DFT results

- holmium titanium germanide HoTiGe (No. 129): DFT (r2SCAN) local magnetic moment on Ho excluding 4f moments -0.15 μB, local magnetic moment on Ti excluding 4f moments 0.73 μB
- ScIn(PO$_{4}$)$_{2}$ (No. 119): DFT (r2SCAN) shear modulus 76.9 GPa, E 200 GPa, Poisson ratio (ν) 0.30, ρ$_{calc}$ 4.50 g/cm3, hydrostatic bulk modulus 158 GPa, A$_{U}$ 1.5